compound & space group & system & theory & remark & result \\
\hline
amorphous HfO2 film surface with an areal OH density of 6.7/nm² & - & (cyclopentadienyl)tris(dimethylamido)hafnium adsorbed on a full inhibitor layer of benzenethiol (bound by PhSH + OH* → C6H5S* + H2O; 4.2 per nm²), less one molecule per cell,, cell footprint 1.19 nm², gas pressure set to 10 Pa & transition-state theory on ωB97M-V//r2SCAN+rVV10 & not checked against measurements; one patch of a glass that a learned potential made; with estimated vibrations & log₁₀ of the equilibrium fractional surface coverage of the undissociated molecule at 250 °C, reactions excluded -5.6 \\
silicon adatom on the silicon-terminated (021) face of C49-phase HfSi2 & - & outermost atoms shifted to the lowest-energy configuration found without enlarging the as-cut cell & PBEsol & the same calculation in r2SCAN missed its lab check on pure metals' adatoms; may include the magnetism of the slab's underside; uses lower magnetic states in which it wasn't relaxed & migration energy barrier in the [100] direction 0.20 eV; E_f + E_m, diffusion ∥ [100], stoichiometric, 300 °C 0.55 eV; ΔE_mig (∥ [100], relative to lowest metastable state on path) 0.15 eV \\
alpha-quartz SiO2 & P3221 & Sn on Si's site next to a vacancy of O, charge +1, spin 1/2, about C1 symmetry, nucleus: O with 1 Si at 1.60 Å and 1 Sn at 1.95 Å, 1.95 Å from the atom with the most spin & PBEsol on HSE06 geometries & this charge is never the stable one & ¹⁷O A_iso -18.5 MHz; ¹⁷O anisotropic HFCC A_aniso (A∥ = A_iso + 2A_aniso) -22.5 MHz; ¹⁷O C_Q -5.16 MHz; integrated spin magnetization in the atom's Voronoi volume 0.133 electrons \\
α-Al2O3 & R-3c, no. 167 & sulfur replacing oxygen (S_O), total spin moment of 1 μB in the +5 charge state and 0 μB in the +4 charge state & r²SCAN & it has rearranged away from the named sites; an unsure charge correction; such values missed their lab check & photoluminescence linewidth at 0 K for recombination of a conduction-band electron with the defect in charge state +5 0.62 eV \\
V_O near the m-ZrO2(001)/a-SiO2 interface & - & distance from interface 1 into m-ZrO2: 1.5 Å, site bonded to 3 zirconium atoms & HISS & one site in one model; includes a wider rearrangement of the stack; the same calculation in HSE06 missed its lab check & effective U for charge state +1 0.48 eV \\
H-transfer step from adsorbed CH3C(CH2)CH3 to the Ru(10-15) surface, CH3C(CH2)CH3* → CH3C(CH)CH3* + H* & - & - & optB88-vdW//rev-vdW-DF2 & the same calculation in rev-vdW-DF2 missed its lab check & forward activation barrier from the adsorbed reactant 0.63 eV; transition-state energy relative to the gas-phase reactant -1.14 eV \\
OH adsorbed on Si(100)-(2×1), with one NH2 and one H on each dimer, and every NH2 on the same side of the row & - & coverage 0.85 per nm², intact & ωB97M-V//r2SCAN+rVV10 & not checked against measurements; a bond of the surface opens & adsorption energy (negative if bound) -2.82 eV \\
a-InGaZnO4 (cooling rate 3 K/ps) & - & In atom (bonded to 5 O; 2.51 Å from the defect) at an O vacancy holding two H (charge 0; as two H on metals; the missing O was bonded to 1 In, 1 Ga and 2 Zn; nearest metals Ga at 1.9 Å, Zn at 2.2 Å, In at 2.4 Å, Zn at 2.5 Å and Ga at 3.5 Å) & LAK on r2SCAN geometries & such values missed their lab check, which had only other elements; a learned potential made the glass & indium-115 quadrupolar coupling C_Q -192 MHz \\
the reaction Mo(cyclo[C(CHCH3)CHCHCHCHCH])* → Mo* + cyclo[C(CHCH3)CHCHCHCHCH]* on Mo(321) & - & - & RPBE//rev-vdW-DF2 & no saddle, as the path falls straight to the products & activation energy along the proposed path, from the adsorbed reactant 0.45 eV \\
bixbyite In2O3 & - & vacancy on the indium sublattice (V_In), In site in a shell of 6 O, mean radius 2.19 Å, charge states -1 and -2 with net moments of 0 μB and 1 μB respectively, the -1 state being metastable & HISS & one charge is never the lowest (negative U); a lower electronic state was found; one vibration describes it poorly; the host also self-traps holes; such barriers missed their lab check, and real ones can be far lower & classical barrier to hole trapping by the defect in charge state -2, from configuration-coordinate curves 0.47 eV \\
clean Ru(0001) surface versus an a-HfO2 surface with 6.7 OH groups per nm² & - & initial uptake of (ethylcyclopentadienyl)(pyrrolyl)ruthenium with no inhibitor, partial pressure of the precursor: 10 Pa & transition-state theory on rev-vdW-DF2//r2SCAN+rVV10 (no better than guessing on published processes) & this method missed its lab check on sticking probabilities; first steps on ideal surfaces, not a film's selectivity; one patch of a glass that a learned potential made; this approach missed its lab check on selectivity; uptake on HfO2 may be too high; uptake on Ru(0001) may be too high & log10 of the ratio of the uptake rate on Ru(0001) to that on HfO2 at 250 °C 7.1; log10 of the ratio of the uptake rate on Ru(0001) to that on HfO2 at 350 °C 6.7 \\
the gas-phase dissociation GeMeCl3 → GeCl3 + CH3 & - & - & ωB97M-V//ωB97X-D3(BJ) & not checked against measurements & 0 K bond dissociation energy 3.35 eV \\
dissociation of adsorbed Si3H8 into adsorbed SiH3SiH2 and SiH3 on the Si-terminated CoSi2(111) surface & - & - & optB88-vdW//rev-vdW-DF2 & the same calculation in rev-vdW-DF2 missed its lab check & transition-state energy relative to the gas-phase reactant 0.26 eV \\
gaseous NO⁺ & - & singlet, cation of: nitric oxide & ωB97X-D3(BJ) & - & E_ZPE 0.157 eV; harmonic wave number ν̃_harm 2528 1/cm \\
the gas-phase dissociative ionization e⁻ + OsI → Os + I⁺ + 2 e⁻ & - & - & CCSD(T)//ωB97X-D3(BJ) & not checked against measurements; includes a large, rough spin-orbit shift & minimum energy thermochemically required for the reaction at 0 K 12.46 eV \\
Cu2O(100) with 5.6 bridging OH per nm² (a model of copper's native oxide) & - & reaction Ru(dmpd)2 → C14H21Ru* + H* (by C-H scission; Ru(dmpd)2 = bis(2,4-dimethylpentadienyl)ruthenium), 1.43 nm² cell, gas at 10 Pa & transition-state theory on rev-vdW-DF2//r2SCAN+rVV10 & this method missed its lab check on sticking probabilities; a by-product's leaving isn't counted; the product can fall back, so it assumes a further step that takes 1 s; with estimated vibrations & log10(r_net / s⁻¹) per site at 150 °C, competing reactions neglected -19.8; log10(r_net / s⁻¹) per site at 250 °C, competing reactions neglected -18.7; log10(r_net / s⁻¹) per site at 350 °C, competing reactions neglected -17.9; log10(r_net / s⁻¹) per site at 450 °C, competing reactions neglected -17.3 \\
gas-phase oxidative addition Ir(MeCp) + CH4 → IrH(MeCp)(CH3) & - & - & PW6B95-D3(BJ)//ωB97X-D3(BJ) & the same calculation in ωB97M-V missed its lab check on transition metals' reaction enthalpies; strong spin-orbit coupling is left out & enthalpy of reaction at 298 K -209.0 kJ/mol \\
contact between two (110) faces of MoSi2 in the C11b structure separated by 7.1 sulfur atoms per square nanometre & - & stacking from bottom to top, close-packed rows parallel & r²SCAN & this method missed its lab check; an idealized interface & W_sep (weakest cleavage plane) 0.41 J m-2 \\
the gas-phase ion-pair formation e⁻ + Ni(C2Me2)(CO)3 → Ni(CO)3⁻ + MeC≡CMe⁺ + e⁻ & - & C2Me2: 2-butyne & ωB97M-V//ωB97X-D3(BJ) & not checked against measurements; the double hybrid and the other functionals disagree & minimum energy thermochemically required for the reaction at 0 K 8.87 eV \\
gas-phase reaction AlEt3 → AlHEt2 + C2H4 & - & - & PBE0-D3(BJ) & not checked against measurements & reaction enthalpy at 298 K 134.1 kJ/mol; reaction entropy at 298 K and 1 bar 158 J/(mol K) \\
hydroxylated m-ZrO2(-111) at a bridging OH coverage of 4.5 nm⁻² & - & surface O atom (bonded to O and 3 Zr; 1.1 Å below the adsorbate-free surface's top heavy atom) beside reacted F2 (split into 2 × F (on Zr)), adsorption density 0.75 nm⁻² & r2SCAN on r2SCAN+rVV10 geometries & other products may be lower; less sure, as electrons probably drifted into a level that the hole pulls down & Bader charge on O in the core-hole state, including the charge of the hole -0.41 e \\
the gas-phase ion-pair formation e⁻ + AsOF2 → AsOF⁺ + F⁻ + e⁻ & - & - & PBE0-D3(BJ)//ωB97X-D3(BJ) & not checked against measurements & minimum energy thermochemically required for the reaction at 0 K 10.51 eV \\
amorphous Si3N4 with surface densities of 4.3 NH2 and 4.3 NH per nm² & - & reaction Mo(C6H6)2 → Mo(C6H6)* + C6H6 at a full inhibitor layer of acetic acid (bound by AcOH + NH2* → C2H3O2* + NH3; 4.3 per nm²), simulation cell cross-section 1.16 nm² & HSE06-D3(BJ)//r2SCAN+rVV10 & not checked against measurements; a structure isn't fully relaxed; its edge-sharing tetrahedra may be unusually reactive; one patch of a glass that a learned potential made; the slab has a lower form & ΔE_rxn (separated reactants → separated products) 1.37 eV \\
the aqueous cleavage of the In-N bond of In(OH)F(H2O)-NHIn(OH)2(H2O) (a cluster model of InN) by HCl & - & 3 further explicit waters, etchant at 1 mol/L, its parts already together, a path on which the metal first binds the new group & ωB97M-V/C-PCM//B3LYP-D4 & this method missed its lab check; includes the metal's uptake of water; the metal may hold too few waters; forms with a further bridge, which can be much lower, were left out & Gibbs free energy of association of the separated reactants into the reactant complex at 25 °C -100.7 kJ/mol; G(TS1) − G(separated reactants) for In–Cl formation at 25 °C -64.0 kJ/mol; free energy at 25 °C of the intermediate with the bond unbroken and a new non-aqua ligand on the metal centre, relative to the isolated reactants -124.2 kJ/mol; ΔG(isolated reactants → transition state 2) for cleavage of the In–N bond at 25 °C -50.4 kJ/mol; Gibbs free energy of the product complex relative to the separated reactants at 25 °C -97.4 kJ/mol \\
molybdenite (MoS2) & P63/mmc, no. 194 & manganese replacing molybdenum (Mn_Mo) & r2SCAN+rVV10 with HSE06 band edges & such peaks were too low in GaN; this method missed its lab check on levels & emission peak energy for radiative hole capture in charge state -1 0.77 eV \\
amorphous In-Ga-Zn oxide (In:Ga:Zn = 2:1:1) & - & Ga atom (with a share of the trapped electrons; neighbours O at 1.88, 1.89 and 1.99 Å; nearest metal In at 2.80 Å; 1.66 Å from the defect) at an O vacancy (charge 0; the missing O was bonded to 2 In, 1 Ga and 1 Zn; nearest metals Ga at 1.7 Å, In at 2.0 Å, In at 2.2 Å, Zn at 2.2 Å and Zn at 3.1 Å) & LAK ΔSCF on r2SCAN geometries & not checked against measurements; a learned potential made the glass; it may ionize in a larger cell & Ga 2p core-level shift (CLS) from the mean Ga binding energy in the pristine film -0.36 eV \\
gas-phase reaction SiCpH3 → SiCpH2 + H & - & - & a collision-limit estimate on PBE0-D3(BJ) & not checked against measurements & log10 of an upper bound on the high-pressure rate constant in s⁻¹ at 200 °C -22.9; log10 of an upper bound on the high-pressure rate constant in s⁻¹ at 300 °C -15.9; log10 of an upper bound on the high-pressure rate constant in s⁻¹ at 400 °C -11.0 \\
the gas-phase dissociation GaCl2(Me-amd) → GaCl(Me-amd) + Cl & - & Me-amd: N,N'-dimethylacetamidinato & ωB97M-V//ωB97X-D3(BJ) & not checked against measurements & 0 K bond dissociation energy 4.52 eV \\
surface reaction Al(C2H5)3Cl_ads → Al(C2H5)2Cl_ads + C2H5_ads at the Al/Co-terminated (110) surface of CoAl & - & - & rev-vdW-DF2 & this method puts whole depositions too far uphill & Δ_rE for separately adsorbed species -0.66 eV \\
PO* dissociation to O* and P* on the Al-terminated Al3Ta(110) surface & - & - & RPBE//rev-vdW-DF2 & the saddle is mainly another motion than the bond's breaking & forward activation barrier from the adsorbed reactant 0.21 eV \\
reaction Al(N(CH3)2)* → Al* + N(CH3)2* on Al/Ni-terminated NiAl(110) precovered with 6.4 O per nm² & - & cell cross-section 0.94 nm^2 & rev-vdW-DF2 & this method puts whole depositions too far uphill; the search may have missed a lower arrangement of the layer & Δ_rE for separately adsorbed species 0.74 eV \\
LaAu & Cmcm, no. 63 & r²SCAN geometry, a < c < b setting & PBEsol & - & Sharvin conductance per unit area through the (001) plane 0.438 ×10¹⁵ S/m²; Sharvin conductance per unit area through the (100) plane 0.455 ×10¹⁵ S/m²; Sharvin conductance per unit area through the (010) plane 0.455 ×10¹⁵ S/m²; Sharvin conductance per unit area through the (110) plane 0.469 ×10¹⁵ S/m²; Sharvin conductance per unit area through the (101) plane 0.483 ×10¹⁵ S/m²; Sharvin conductance per unit area through the (011) plane 0.439 ×10¹⁵ S/m² \\